Calculated properties

DFT (PBEsol) predicts that lithium zinc orthophosphate (LiZnPO₄) [#82] (-0.5% uniaxial strain along [100]) (remark: without LO-TO splitting) has a top zone-centre optical mode of 1002 1/cm.

DFT-LDA predicts that Pb₂HgSSe₂ [#44] (remark: without LO-TO splitting) has a top zone-centre optical mode of 178 1/cm.

r2SCAN meta-GGA predicts that CrAu₈ [#139] (remark: without LO-TO splitting) has a top zone-centre optical mode of 176 1/cm.

r2SCAN meta-GGA predicts that Tl4Au4Se2TeS [Imm2] (remark: without LO-TO splitting) has a top zone-centre optical mode of 319 1/cm.

DFT (PBEsol) gives Hf2NiSi2 [Immm] (remark: without LO-TO splitting) a top zone-centre optical mode of 412 1/cm.

DFT (PBEsol) predicts that Cu2CdSiSTe3 [Cm] (remark: without LO-TO splitting) has a top zone-centre optical mode of 428 1/cm.

DFT (PBEsol) predicts that Ti₃CO₈ [#1] (remark: without LO-TO splitting) has a top zone-centre optical mode of 1107 1/cm.

r2SCAN meta-GGA gives NbAuPd [#67] (remark: without LO-TO splitting) a top zone-centre optical mode of 246 1/cm.

HSE06 hybrid DFT gives SrLiZn₂Ga [#44] (remark: without LO-TO splitting) a top zone-centre optical mode of 354 1/cm.

PET-OMat-S (machine-learned potential) gives IrCu [#141] (remark: without LO-TO splitting) a top zone-centre optical mode of 226 1/cm.

PET-OMAD-S (machine-learned potential) predicts that Ga₅PN₃Sb [#160] (remark: without LO-TO splitting) has a top zone-centre optical mode of 670 1/cm.

SevenNet-l3i5 (machine-learned potential) predicts that Cr₆PdPtN₂ [#225] (+4.5% shear strain between [001] and [110]) (remark: without LO-TO splitting) has a top zone-centre optical mode of 567 1/cm.